Simulation summary

Task: estimate the HSE06 with spin–orbit coupling result for ZrTi2Ni2Pd2As4 (Pm).
Answer: thermoelectric power of the undoped crystal along its lowest-resistivity direction at 300 K 1 μV K⁻¹, thermoelectric power of the undoped crystal along its lowest-resistivity direction at 600 K 19 μV K⁻¹, thermoelectric power of the undoped crystal along its lowest-resistivity direction at 900 K 32 μV K⁻¹, zero-doping Seebeck coefficient at 300 K in the second most conductive principal direction -13 μV K⁻¹, zero-doping Seebeck coefficient at 600 K in the second most conductive principal direction -32 μV K⁻¹ and zero-doping Seebeck coefficient at 900 K in the second most conductive principal direction -41 μV K⁻¹